Calculated properties

Ag$_{2}$ZnPtS$_{4}$ in P2/c
functional: r2SCAN+rVV10
mass density: 6.44 g/cm3
E$_{hull}$ (compound itself excluded from the hull): 133 meV/atom
crystal binding energy relative to isolated atoms: 3.62 eV/atom